First-principles data

crystal & symmetry & method & result \\
\hline
rhombohedral Hf$_{2}$V$_{3}$Al intermetallic & #166 & r2SCAN meta-GGA & D(E$_{F}$) 1.00 per eV per atom \\
orthorhombic LaMg$_{4}$Al$_{2}$ intermetallic & #65 & r2SCAN meta-GGA & elastic shear modulus 31.4 GPa; elastic modulus 77.7 GPa; ν 0.24; mass per unit volume 2.90 g cm⁻³; bulk modulus −V(∂P/∂V) 49.1 GPa; universal elastic anisotropy (A$_{U}$) 0.94 \\